Simulation summary

Compound, Case, Method, Remark, Maximum coverage before sites run out or added molecules gain over 0.8 eV less than the first [molecules per nm²]
bare Cu(111), "inhibitor layer of methanesulfonic acid (bound by MeSO3H → CH3SO3* + ½ H2), 1.48 nm² cell", r2SCAN+rVV10, this method missed its lab check on layers' densities and losses, 5.4